DFT-LDA run on LaPdSb (F-43m) finished: direction-averaged hole mass mh (harmonic mean) = 0.189 mₑ, Hill shear modulus = 38.17 GPa, VRH-averaged elastic modulus E = 100.9 GPa, single-crystal elastic constant C11 = 163.9 GPa, single-crystal elastic constant C12 = 59.56 GPa
rev-vdW-DF2 run on AsSeF (P21/m) finished: direction-averaged hole mass mh (harmonic mean) = 0.422 mₑ
DFT (PBEsol) run on Cd4SnGeO8 (C2/m) (remark: doubtful: the gap is so narrow that the bands may be inverted) finished: direction-averaged hole mass mh (harmonic mean) = 1.489 mₑ
HLE17 run on Y2InSbO7 (Ama2) finished: direction-averaged hole mass mh (harmonic mean) = 2.279 mₑ
r2SCAN+D3(BJ) run on Ba2GaO3Br (P4/nmm) finished: direction-averaged hole mass mh (harmonic mean) = 1.771 mₑ
r2SCAN meta-GGA run on PoTeSe4 (C2) finished: direction-averaged hole mass mh (harmonic mean) = 0.264 mₑ
DFT (PBEsol) run on ErAlO3 (R-3c) (remark: doubtful) finished: direction-averaged hole mass mh (harmonic mean) = 4.294 mₑ
WC run on Sr2Pb (Fm-3m) finished: direction-averaged hole mass mh (harmonic mean) = 0.433 mₑ, Hill shear modulus = 15.41 GPa, VRH-averaged elastic modulus E = 38.39 GPa, single-crystal elastic constant C11 = 52.09 GPa, single-crystal elastic constant C12 = 11.64 GPa
r2SCAN+D4 run on MgZn5O6 (P31m) finished: direction-averaged hole mass mh (harmonic mean) = 0.729 mₑ
r2SCAN+rVV10 run on SrPb2O2Br2 (C2/m) (remark: doubtful) finished: direction-averaged hole mass mh (harmonic mean) = 3.016 mₑ
DFT-LDA run on ordered Hg0.2Zn0.8S (I-4) finished: direction-averaged hole mass mh (harmonic mean) = 0.290 mₑ
r2SCAN+SOC run on ordered PbSe0.8Te0.2 (R3m) finished: direction-averaged hole mass mh (harmonic mean) = 1.027 mₑ
r2SCAN+rVV10 run on In2Ga4AlSb7 (Imm2) finished: direction-averaged hole mass mh (harmonic mean) = 0.082 mₑ
DFT (PBEsol) run on K2BaMoWO8 (R3m) (remark: doubtful) finished: direction-averaged hole mass mh (harmonic mean) = 4.057 mₑ
rSCAN run on LiAgS (F-43m) finished: direction-averaged hole mass mh (harmonic mean) = 0.378 mₑ
DFT (PBEsol) run on Mo2WN6 (C222) (remark: doubtful) finished: direction-averaged hole mass mh (harmonic mean) = 0.706 mₑ
r2SCAN+D3(BJ)-ATM run on LiZnBO3 (P-1) (remark: doubtful) finished: direction-averaged hole mass mh (harmonic mean) = 2.645 mₑ
optB88-vdW run on ordered Cd0.5Hg0.25Zn0.25S (Pmm2) (remark: doubtful) finished: direction-averaged hole mass mh (harmonic mean) = 0.239 mₑ
LMBJ run on CdInPTe (R3m) finished: direction-averaged hole mass mh (harmonic mean) = 0.251 mₑ
DFT (PBEsol) run on YAlV2O8 (I-4) finished: direction-averaged hole mass mh (harmonic mean) = 1.641 mₑ
DFT (PBEsol) run on ordered Ga0.6Al0.4P0.6As0.4 (R3m) finished: direction-averaged hole mass mh (harmonic mean) = 0.212 mₑ, Hill shear modulus = 46.33 GPa, VRH-averaged elastic modulus E = 116.3 GPa, single-crystal elastic constant C11 = 149.3 GPa, single-crystal elastic constant C12 = 48.41 GPa
r2SCAN meta-GGA run on Cu2CdSiSe2Te2 (C2) finished: direction-averaged hole mass mh (harmonic mean) = 0.227 mₑ, Hill shear modulus = 24.83 GPa, VRH-averaged elastic modulus E = 65.41 GPa, Hill-averaged Poisson ratio = 0.317, polycrystalline longitudinal sound velocity = 4.058 km s⁻¹
r2SCAN meta-GGA run on Cs2HgSnSe4 (I-4) finished: direction-averaged hole mass mh (harmonic mean) = 0.803 mₑ
DFT (PBEsol) run on MgCN2 (R-3m) finished: direction-averaged hole mass mh (harmonic mean) = 1.171 mₑ
DFT (PBEsol) run on BeZnSi2As4 (I-4) finished: direction-averaged hole mass mh (harmonic mean) = 0.203 mₑ, Hill shear modulus = 50.87 GPa, VRH-averaged elastic modulus E = 125.5 GPa, single-crystal elastic constant C11 = 126.4 GPa, single-crystal elastic constant C12 = 53.60 GPa
r2SCAN meta-GGA run on Y7InO12 (Pm) (remark: doubtful) finished: direction-averaged hole mass mh (harmonic mean) = 2.308 mₑ
r2SCAN meta-GGA run on ordered K0.5Rb0.5NaSe (P4mm) (remark: doubtful) finished: direction-averaged hole mass mh (harmonic mean) = 1.339 mₑ
r2SCAN meta-GGA run on RbLiCdTe2 (I-4m2) finished: direction-averaged hole mass mh (harmonic mean) = 0.540 mₑ
SCAN+rVV10 run on MgTiO3 (C2/m) finished: direction-averaged hole mass mh (harmonic mean) = 2.489 mₑ
r2SCAN+D3(BJ) run on ordered Cs0.5Rb0.5Se (Pmc21) finished: direction-averaged hole mass mh (harmonic mean) = 0.902 mₑ
SCAN run on Cs2K2BeAs2 (R-3m) finished: direction-averaged hole mass mh (harmonic mean) = 1.603 mₑ
r2SCAN meta-GGA run on ordered Ba0.5Sr0.5SnTe2 (P2/m) finished: direction-averaged hole mass mh (harmonic mean) = 0.323 mₑ